Task: estimate the SCAN result for GaAl3Sb2As2 (space group Amm2).
Answer: formation energy -0.33 eV/atom

Task: estimate the LDA result for Nb6SnWS16 (space group Pm) (remark: doubtful: it includes the strain energy of another functional's geometry).
Answer: formation energy -1.12 eV/atom

Q: What does r2SCAN+SOC give for TaMoN (space group P4/nmm)?
A: The formation energy is -0.88 eV/atom.

Q: What does r²SCAN give for Zn4AlIn3N4O4 (space group P1)?
A: The formation energy is -1.06 eV/atom.

Task: estimate the PET-OMAD-S (machine-learned potential) result for La6C2N (space group C2/m).
Answer: formation energy -0.37 eV/atom

Q: What does SCAN+rVV10 give for CaMg4Pd2 (space group P42/mnm) (remark: doubtful: it includes the strain energy of another functional's geometry)?
A: The formation energy is -0.54 eV/atom.

Q: What does GGA-PBEsol give for Sn2NiF6 (space group P-3)?
A: The formation energy is -1.98 eV/atom.

Q: What does LDA give for CaO2 (calcium dioxide) (space group C2/c) (remark: doubtful: it includes the strain energy of another functional's geometry)?
A: The formation energy is -2.41 eV/atom.
When CaO2 (I4/mmm) is measured, the formation enthalpy is -659.4 kJ/mol (298 K).